DFT results

MgSrAsBr (P4/nmm, No. 129)
functional: optB88-vdW
mean electron effective mass: 0.19 m_e

Ga2ZnSe3S (Cm, No. 8)
functional: HISS+SOC
mean electron effective mass: 0.18 m_e

barium fluorogermanate (R-3, No. 148)
functional: optPBE-vdW
mean electron effective mass: 0.70 m_e

Cs3Ag3P2 (R-3m)
functional: v2-sregTM
remark: doubtful
mean electron effective mass: 0.35 m_e

Sr2FrF5 (I4/mmm, No. 139)
functional: r²SCAN
mean electron effective mass: 0.48 m_e

HfAg2Cs2SeS3 (P1, No. 1)
functional: GGA-PBEsol
mean electron effective mass: 0.33 m_e

Cu2MgSiSe4 (I-42m, No. 121)
functional: DFT-LDA
mean electron effective mass: 0.10 m_e

ZrSnI4Cl2 (P-1, No. 2)
functional: GGA-PBEsol
mean electron effective mass: 0.36 m_e

Zn4BeSTe4 (I-4, No. 82)
functional: rMGGAC
remark: doubtful
mean electron effective mass: 0.49 m_e

In2S2Se (R-3m, No. 166)
functional: SG4
mean electron effective mass: 0.23 m_e

Al3PO7 (R3m, No. 160)
functional: GGA-PBEsol
mean electron effective mass: 0.42 m_e

RhLiRbCsBr6 (P3m1, No. 156)
functional: WC
mean electron effective mass: 1.13 m_e